La$_{2}$Pb$_{4}$O$_{7}$ (P$\bar{1}$), wavelength: 589; HSE06 with independent particles, at 589 nm; index of refraction at λ = 589 nm (HSE06, if hν is below the direct bandgap) 2.17; HSE06 birefringence at 589 nm (if below the direct band gap) 0.092